Simulation summary

Calculations on Zr$_{6}$P$_{2}$S (space group C2/m) with DFT-r2SCAN yield a second-order elastic constant C$_{11}$ of 156 GPa, a second-order elastic constant C$_{12}$ of 117 GPa, a second-order elastic constant C$_{13}$ of 88.6 GPa, a second-order elastic constant C$_{22}$ of 218 GPa, a second-order elastic constant C$_{23}$ of 89.1 GPa and a second-order elastic constant C$_{33}$ of 236 GPa.

Calculations on Au$_{3}$PtIr$_{2}$La$_{6}$ (space group C2/m) with DFT-r2SCAN yield a second-order elastic constant C$_{44}$ of 32.9 GPa, a second-order elastic constant C$_{55}$ of 33.0 GPa, a second-order elastic constant C$_{66}$ of 26.6 GPa, a second-order elastic constant C$_{15}$ of -10.4 GPa, a second-order elastic constant C$_{25}$ of 11.1 GPa and a second-order elastic constant C$_{35}$ of 0.4 GPa.

Calculations on GaRh$_{4}$ZrMg$_{2}$ (space group P4/mmm) with DFT-r2SCAN yield a second-order elastic constant C$_{11}$ of 268 GPa, a second-order elastic constant C$_{12}$ of 106 GPa, a second-order elastic constant C$_{13}$ of 122 GPa, a second-order elastic constant C$_{33}$ of 264 GPa, a second-order elastic constant C$_{44}$ of 79.3 GPa and a second-order elastic constant C$_{66}$ of 88.0 GPa.

Calculations on Sn$_{3}$Ir$_{4}$La$_{2}$Ge (space group P$\bar{4}$m2) with DFT-r2SCAN yield a second-order elastic constant C$_{11}$ of 190 GPa, a second-order elastic constant C$_{12}$ of 110 GPa, a second-order elastic constant C$_{13}$ of 116 GPa, a second-order elastic constant C$_{33}$ of 208 GPa, a second-order elastic constant C$_{44}$ of 39.3 GPa and a second-order elastic constant C$_{66}$ of 34.2 GPa.

Calculations on Zn$_{3}$RhY$_{2}$ (space group Cm) with DFT-r2SCAN yield a second-order elastic constant C$_{46}$ of 13.7 GPa.

With DFT-r2SCAN, we obtain for Ca$_{4}$O$_{3}$F$_{2}$ (space group C2/m) a second-order elastic constant C$_{11}$ of 147 GPa, a second-order elastic constant C$_{12}$ of 45.2 GPa, a second-order elastic constant C$_{13}$ of 56.6 GPa, a second-order elastic constant C$_{22}$ of 184 GPa, a second-order elastic constant C$_{23}$ of 41.8 GPa and a second-order elastic constant C$_{33}$ of 148 GPa.

With DFT-r2SCAN, we obtain for PdRh$_{2}$YB (space group P4/mmm) a second-order elastic constant C$_{11}$ of 328 GPa, a second-order elastic constant C$_{12}$ of 129 GPa, a second-order elastic constant C$_{13}$ of 106 GPa, a second-order elastic constant C$_{33}$ of 325 GPa, a second-order elastic constant C$_{44}$ of 54.5 GPa and a second-order elastic constant C$_{66}$ of 89.1 GPa.

Calculations on Ti5Sb (space group Cmmm) with DFT-r2SCAN yield a second-order elastic constant C$_{44}$ of 72.7 GPa, a second-order elastic constant C$_{55}$ of 106 GPa and a second-order elastic constant C$_{66}$ of 58.3 GPa.